First-principles data

HSE06 on r2SCAN geometries run on a-InGaZnO4 cooled at a rate of 3 × 10¹² K/s, Zn atom (bonded to 4 O; 3.10 Å from the defect) at interstitial H (charge +1; as a hydroxyl; nearest metals Zn at 2.5 Å, In at 2.6 Å, Ga at 2.9 Å, Zn at 2.9 Å and Zn at 3.1 Å) (remark: such values missed their lab check; a learned potential made the glass; includes a lasting rearrangement of the glass) finished: ⁶⁷Zn C_Q = 33.8 MHz